Simulation summary

elementary step HCOOH* → COOH* + H* on F-covered Mo(321) with 10.8 preadsorbed F atoms per nm², 1.11 nm² cell by optB88-vdW//rev-vdW-DF2 (remark: not checked against measurements; the layer rearranges into a higher form than its reference, and a lower one may exist) → ΔE_rxn (species adsorbed separately) 0.11 eV
reaction CoCp(CO)* → Co(CO)* + (Cp)* on Co/Si-terminated CoSi2(110) by optB88-vdW//rev-vdW-DF2 (remark: this method puts whole depositions too far uphill) → ΔE_rxn (species adsorbed separately) -0.63 eV
reaction CH3CCCCH2* → CH3CC* + CH2C* on Al/Rh-terminated RhAl(110) precovered with 4.9 AlCl per nm², 1.01 nm² cell by rev-vdW-DF2 (remark: not checked against measurements; an adsorbed state may be short-lived) → ΔE_rxn (species adsorbed separately) 0.11 eV
breakdown of CCHCHCHCO already adsorbed on iridium (100) into CHCHCHC* and CO* by optB88-vdW//rev-vdW-DF2 (remark: not checked against measurements) → ΔE_rxn (species adsorbed separately) -1.02 eV
fragmentation of adsorbed Al(C2H5)Cl into AlCl and C2H5 adspecies on Al-terminated Ni2Al3(10-11) by RPBE//rev-vdW-DF2 (remark: this method puts whole depositions too far uphill) → ΔE_rxn (species adsorbed separately) -0.54 eV
W(110) with 0.9 Cl/nm² on the terrace, etch step *WO + *Cl → WOCl(g) (the W is an adatom, and takes Cl from the terrace), 1.13 nm² cell by r2SCAN+rVV10 (remark: not checked against measurements) → ΔE to the adsorbed final state, prior to desorption -0.57 eV
dissociation of adsorbed AlF2I into AlF2* and I* on Al-terminated ZrAl3(110) (D0₂₃ structure) by RPBE//rev-vdW-DF2 (remark: this method puts whole depositions too far uphill) → ΔE_rxn (species adsorbed separately) -0.06 eV
clean m-WO3(001), etch step *OH + *OH → *O + H2O(g) (H2O forming from OH and a neighbouring OH; once the site has reacted with 2 HF), 1.08 nm² cell by r2SCAN+rVV10 (remark: not checked against measurements; the initial surface may have a lower form) → reaction energy with the separated products as the final state 1.96 eV, ΔE to the adsorbed final state, prior to desorption -0.28 eV
amorphous SiO2 with 1.4 free OH per nm², etch step (*O)3SiF + HF(g) → (*O)2SiF2 + *OH (HF breaking the Si-O back bond, with a neighbouring group of the surface as the proton's relay), at the Si that starts bonded to F at 1.58, O at 1.63, O at 1.63 and O at 1.65 Å, whose 1.63 Å bond breaks, 1.45 nm² cell by rev-vdW-DF2//r2SCAN+rVV10 (remark: not checked against measurements; one patch of a glass that a learned potential made; one site of one small amorphous model; other bonds change too; the surface is metastable, as it has a lower form) → ΔE (separated reactants → product) -1.11 eV
otherwise clean GaAs(001)-c(4×4)β, reaction C(CH3)3* → H* + CH2C(CH3)2(g) (β-hydride elimination; the group's β H atom goes to a surface As atom that is two bonds from its site) at the two atoms of one dimer (As-C(CH3)3 and bare As), the dimer is the middle one of its block, 1.28 nm² cell by rev-vdW-DF2//r2SCAN+rVV10 (remark: not checked against measurements; other bonds change too) → energy change of reaction, final state = separated products 1.25 eV, energy change of reaction up to the adsorbed products 0.92 eV, ΔE_des of the gaseous product 0.32 eV
the reaction Ru(tmm)(CO)2* → Ru(CO)2* + tmm* on Al/Ru-terminated RuAl(110), tmm: trimethylenemethane by rev-vdW-DF2 (remark: this method puts whole depositions too far uphill) → ΔE_rxn (species adsorbed separately) 0.03 eV
decomposition of adsorbed CCHCHC to adsorbed CHCHC and adsorbed atomic carbon on the Pt(111) surface by rev-vdW-DF2 (remark: not checked against measurements) → ΔE_rxn (species adsorbed separately) 0.48 eV
amorphous phase of GeSe2, reaction Ge-Se + H2O → Ge-OH + H-Se of one molecule with one Ge-Se bond, at one 2.4 Å bond picked for a low product, with the attacked Ge bonded to 4 Se, and the leaving Se to 1 Se and 1 Ge at an angle of 108° to the bond by r2SCAN on r2SCAN+rVV10 geometries (remark: the same calculation in r2SCAN+rVV10 missed its lab check on reaction energies; a learned potential made the glass) → energy of the product minus that of the free molecule plus the empty glass -0.10 eV
bare Ta(110), reaction SiH2Cl* → SiH2* + Cl* (further dissociation; following SiH2Cl2 → SiH2Cl* + Cl*; the grafted Si is bonded to three Ta of the surface), 1.23 nm² cell by rev-vdW-DF2//r2SCAN+rVV10 (remark: not checked against measurements; its electronic state is in doubt) → reaction energy -1.18 eV
OH-terminated β-Ga2O3(010) with 5.8 terminal OH/nm² plus 5.8 bridging OH/nm², reaction O-H* + Ga(acac)3 → O-Ga(acac)2* + Hacac (first ligand exchange), 1.37 nm² cell by RPBE//r2SCAN+rVV10 (remark: not checked against measurements) → reaction energy from separated reactants to separated products 1.09 eV, ΔE_rxn from the separated reactants to the separated products, at the most favourable site found 0.70 eV, reaction energy excluding product desorption (separated reactants to adsorbed products) 1.71 eV, ΔE_des of the gaseous product -0.62 eV
the reaction Al(dmap)I2* → AlI2* + dmap* on Al/Cu-terminated η2-CuAl(001) (axes b < c < a), dmap: 1-dimethylamino-2-propoxide by optB88-vdW//rev-vdW-DF2 (remark: this method puts whole depositions too far uphill) → ΔE_rxn (species adsorbed separately) 0.39 eV
reaction Hf(HN(CH3)2)(N(CH3)2)Cp(NH)* → Hf(N(CH3)2)Cp(NH)* + HN(CH3)2* on Hf/N-terminated HfN(100) by optB88-vdW//rev-vdW-DF2 (remark: this method puts whole depositions too far uphill) → ΔE_rxn (species adsorbed separately) -1.21 eV
SiHCl3* dissociation to SiCl3* + H* over Si-precovered, Si-terminated TaSi2(10-12) (7.9 adatoms/nm²), 1.53 nm² cell by rev-vdW-DF2 (remark: not checked against measurements) → ΔE_rxn (species adsorbed separately) -0.16 eV
CH3CCHCCH3* → CH3CCHCCH2* + H* on Al/Cu-terminated θ-CuAl2(101) by optB88-vdW//rev-vdW-DF2 (remark: not checked against measurements; the surface itself rearranges) → ΔE_rxn (species adsorbed separately) 0.13 eV
BH3* → BH2* + H* on Rh(211) with 1.7 hfac ligands per nm² preadsorbed, 1.78 nm² cell, hfac: hexafluoroacetylacetonate by r2SCAN+rVV10//rev-vdW-DF2 (remark: not checked against measurements; the layer has a lower arrangement that the search missed; the search may have missed a lower arrangement of the layer; the slab's lower magnetic state isn't used) → ΔE_rxn (species adsorbed separately) -0.40 eV
splitting of adsorbed SiCl2F into adsorbed SiCl2 and one fluorine adatom on the silicon-terminated (210) face of HfSi (axis lengths b < c < a) by optB88-vdW//rev-vdW-DF2 (remark: not checked against measurements) → ΔE_rxn (species adsorbed separately) -0.01 eV
Ti(0001) with 3.4 Cl/nm² on the terrace, etch step *TiCl2 + *Cl → TiCl3(g) (the Ti is an adatom, and takes Cl from the terrace), 1.19 nm² cell by r2SCAN+rVV10 (remark: not checked against measurements; r2SCAN+rVV10's magnetism here may be an artefact) → ΔE to the adsorbed final state, prior to desorption 0.39 eV, reaction energy to the adsorbed product in its lowest form found 0.30 eV
amorphous phase of Y2Si2O7, reaction Y-O + NH3 → Y-NH2 + H-O of one molecule with one Y-O bond, mean over 3 typical bonds by PBE0-D3(BJ) on r2SCAN+rVV10 geometries (remark: the same calculation in r2SCAN+rVV10 missed its lab check on reaction energies; a learned potential made the glass; the search is unsure in glasses with a metal; at some sites the attacked bond doesn't fully break) → energy of the product minus that of the free molecule plus the empty glass 1.56 eV
zinc-blende ZnS(110), with one H2S for each top Zn, a third of them split into SH and H, etch step *Zn + *SH + HCl(g) → *Zn-Cl + H2S(g) (HCl turning SH into H2S), 1.22 nm² cell by HSE06-D3(BJ)//r2SCAN+rVV10 (remark: not checked against measurements; the product is barely a minimum; the reference surface relaxed to a lower form) → E(adsorbed products) − E(separated reactants) 0.09 eV
reaction Si3H8* → SiH3SiH2* + SiH3* on Ni-terminated δ-Ni2Si(100) (axes b < a < c) precovered with 5.7 CO per nm², 1.05 nm² cell by rev-vdW-DF2 (remark: not checked against measurements; the layer rearranges into a higher form than its reference, and a lower one may exist; it may split as it lands) → ΔE_rxn (species adsorbed separately) -1.31 eV
otherwise H-covered Ge(110), reaction SiH2CH3* + H* → SiH2* + CH4(g) (elimination from an adsorbed fragment; the group's CH3 leaves with the other site's H) at two bonded surface atoms (Ge-SiH2CH3 and Ge-H), 1.36 nm² cell by r2SCAN+rVV10 (remark: not checked against measurements) → reaction energy to separated products at the most favorable site found 1.33 eV
Si0.5Ge0.5(100)-2×1 with one H saturating the dangling bond of each dimer atom, etch step F2(g) → F (on a further Si) + F (on the site's own Ge), with the surface's Si-Ge and Ge-Si parted, and Si-Ge formed (the first reaction of F2 near the Ge-Ge back bond of (*Ge)(*Si)(*SiH)GeH), at a site with one Ge that starts bonded to H at 1.54, Si at 2.40, Si at 2.46 and Ge at 2.44 Å, 1.22 nm² cell by RPBE//r2SCAN+rVV10 (remark: not checked against measurements; one random arrangement of the alloy) → ΔE (separated reactants → product) -5.33 eV
COOH* → CO2* + H* on Ru(10-15) precovered with 8.9 CO/nm², 1.35 nm² cell by RPBE//rev-vdW-DF2 (remark: not checked against measurements; the layer rearranges into a higher form than its reference, and a lower one may exist; the search may have missed a lower arrangement of the layer) → ΔE_rxn (species adsorbed separately) 0.19 eV
the reaction Al(CH3)3* → Al(CH3)2* + CH3* on Al-terminated Al3Ti(110) precovered with 3.6 N(CH3)2 per nm², 1.4 nm² cell by RPBE//rev-vdW-DF2 (remark: this method puts whole depositions too far uphill; an adsorbed state may be short-lived; it may split as it lands; the layer rearranges into a higher form than its reference, and a lower one may exist) → ΔE_rxn (species adsorbed separately) 0.51 eV
otherwise H-passivated Si(110) surface, reaction Ga(CH3)2* + H* → GaCH3* + CH4(g) (elimination from an adsorbed fragment; the group's CH3 leaves with the other site's H, and its Ga atom bonds to that site) at two bonded surface atoms (Si-Ga(CH3)2 and Si-H), 1.25 nm² cell by HSE06-D3(BJ)//r2SCAN+rVV10 with a CCSD(T) cluster correction (remark: not checked against measurements) → energy of reaction including desorption of the gaseous product 1.14 eV, reaction energy excluding product desorption 0.99 eV, energy required to desorb the gaseous product 0.15 eV
reaction SiN(CH3)2* → N(CH3)2* + Si* on Ru/Si-terminated CsCl-type RuSi(110) precovered with 6.2 C per nm², 0.97 nm² cell by RPBE//rev-vdW-DF2 (remark: not checked against measurements; the surface itself rearranges; the layer rearranges into a higher form than its reference, and a lower one may exist; an adsorbed state may be short-lived; may include a further rebuilding of the surface) → ΔE_rxn (species adsorbed separately) -0.45 eV
the reaction MoCl4* + Si* → MoCl3* + SiCl* on Mo/Si-terminated tetragonal MoSi2(110) by r2SCAN+rVV10//rev-vdW-DF2 (remark: this method puts whole depositions too far uphill) → ΔE_rxn (species adsorbed separately) 0.67 eV